formula, symmetry, case, functional, remark, result
Sr4Zn3Si, Pmm2, "neutral H interstitial, 32-atom cell", GGA-PBEsol, -, DOS near EF (about ±0.4 eV) 0.727 states/eV per atom
TiLu2MgO6 (010) surface, No. 14, thickness t = 5.5 Å, r2SCAN meta-GGA, -, ionization potential 6.04 eV
Ni8Pt3Fe3Mn2, No. 6, "Ag-for-Mn substitution (AgMn) (next to 1 Fe, 1 Mn, 8 Ni and 2 Pt), sublattice concentration 1/4", SOGGA, -, DOS near EF (about ±0.4 eV) 0.975 states/eV per atom; spin polarization P close to the Fermi level -25.23 %; total spin magnetic moment of the cell 38.65 μB; maximum local spin moment 3.430 μB
Mn4Sr2SiGe3, No. 38, -, r2SCAN meta-GGA, -, magnetic moment per atom 1.58 μB/atom
BiAgSBr2, No. 63, "As-for-S substitution (AsS), sublattice concentration 1/6", r2SCAN+D3(BJ), -, unit-cell parameter a 4.053 Å; unit-cell parameter b 13.99 Å; lattice parameter c 9.228 Å; average distance from the dopant site to its 4 nearest neighbors 2.639 Å; lattice volume change on a per-atom basis 0.864 %
TiNbWAl, F-43m, -, r2SCAN meta-GGA, -, unit-cell parameter a 6.404 Å
WPtNi2, I-4m2, "(100) surface, 5.5 Å film", HSE06 hybrid DFT, -, vacuum work function 5.04 eV
Zn5Cd2MgO8, No. 6, "neutral O vacancy (VO) (site 2 of 8), vs. pure elements, 32 atoms/cell", GGA-PBEsol, -, E_f 3.97 eV
Al2Au3NiZr2, No. 156, -, HSE06 hybrid DFT, -, ΔHf -0.62 eV/atom
SnSrBa2Te4, No. 38, -, PBEsol0, doubtful: it includes the strain energy of another functional's geometry, Ba3SnTe4–Sr3SnTe4 mixing energy (Pmm2 endmembers as reference) 6.833 meV per atom
AuAgS, No. 11, "Te-for-S substitution (TeS), sublattice concentration 1/12", DD-RSH-CAM, -, calculated width of the largest electronic gap close to EF 1.401 eV; calculated occupied-unoccupied gap 1.401 eV
PtZr2Ge (010) surface, No. 11, thickness t = 7.8 Å, vdW-DF3-opt1, doubtful: it includes the strain energy of another functional's geometry, surface energy 1.94 J m-2
Ge2SeTe, No. 160, -, BLYP, doubtful: it includes the strain energy of another functional's geometry, ΔHf -0.09 eV/atom
Zn2CdMgSe4, No. 156, "Bi-for-Zn substitution (BiZn) (site 1 of 2), sublattice concentration 1/8", TASK, -, total spin magnetic moment of the cell 1.012 μB; maximum local spin moment 0.401 μB
Sc2Te3 (001) surface, No. 70, thickness t = 12.2 Å, r2SCAN meta-GGA, -, surface energy 0.36 J m-2
Al2Rh3W, -, "(101) film, t_film ≈ 11 Å, surface ∥ parent {301}_tet, Ti replacing the outermost Al", GGA-PBEsol, -, vacuum work function 3.84 eV
NiVSi (100) surface, No. 62, thickness t = 14.8 Å, r2SCAN meta-GGA, doubtful: it includes the strain energy of another functional's geometry, surface energy 3.15 J m-2
InScMgCa, No. 216, "Y-for-Sc substitution (YSc), sublattice concentration 1/8", GGA-PBEsol, -, ΔE_sub -0.20 eV
Zn3Ni2Hf2 (001) surface, No. 12, thickness t = 11.6 Å, GGA-PBEsol, -, surface energy 1.75 J m-2
Ru2ScCP, No. 63, -, vdW-DF2, -, DOS near EF (about ±0.4 eV) 0.435 states/eV per atom
Pd3NiCo2Ti6, No. 65, -, optB86b-vdW, -, DOS near EF (about ±0.4 eV) 1.235 states/eV per atom
ScAg3Zn2, P63/mmc, "W substituting for Sc, 1 in 6", optB88-vdW, -, DOS near EF (about ±0.4 eV) 0.511 states/eV per atom
AuScCaTe3, No. 11, -, GGA-PBEsol, -, arithmetic mean of the Voigt and Reuss shear moduli 22.76 GPa; VRH Young's modulus 58.27 GPa; νH 0.280; longitudinal acoustic velocity (polycrystalline average) 3.261 km s⁻¹; transverse sound velocity vt of the polycrystalline aggregate 1.803 km s⁻¹; elastic Debye temperature θD 201.2 K
Bi2RuTiO8, No. 38, -, r2SCAN meta-GGA, doubtful: the cell and its end members may not have kept one structure, RuBiO4–TiBiO4 mixing energy (Cmcm endmembers as reference) -38.15 meV per atom
Co2Sr3O4Cl2 (101) surface, No. 139, thickness t = 11.4 Å, DFT-LDA, -, magnetic moment per atom 0.41 μB/atom
rock-salt InN, -, "neutral interstitial Co atom (Co_i), vs. pure elements, 32 atoms/cell", DFT-LDA, doubtful: it includes the strain energy of another functional's geometry, E_f 3.25 eV
ZnCuF5, No. 15, -, r2SCAN meta-GGA, not the ground state, unit-cell parameter a 8.285 Å; unit-cell parameter b 6.091 Å; lattice parameter c 7.204 Å
Mo4WSe10, No. 8, -, PET-OMat-S+D3(BJ) (machine-learned potential), -, ΔHf -0.66 eV/atom
Cd2Zn3SSe4, C2, -, HSE06 hybrid DFT, -, V/N 24.6 Å³/atom
Mn2TiS4, C2/m, "(110) surface, 9.4 Å film", HSE03, doubtful: it includes the strain energy of another functional's geometry, surface energy 0.15 J m-2
SnGaZnSb3, No. 44, -, rev-vdW-DF2, doubtful: it includes the strain energy of another functional's geometry, ΔHf -0.03 eV/atom
NaICl2, R-3m, -, HSE06 hybrid DFT, -, calculated width of the largest electronic gap close to EF 2.410 eV; calculated occupied-unoccupied gap 2.410 eV